Simulation summary

interstitial S atom located within the sheet of suspended monolayer GaS | HSE (remark: not checked against measurements) | neutral-defect formation energy with μ_S from α-S: 0.27 eV | ΔE_f, neutral charge state, Ga-rich conditions: 1.82 eV | ΔE_f, neutral charge state, S-rich conditions: 0.27 eV
(O2)_S defect in isolated 1L 1T-PtS2 | rev-vdW-DF2 (remark: not checked against measurements) | charge-neutral formation energy with respect to O2 gas and α-sulfur: -0.99 eV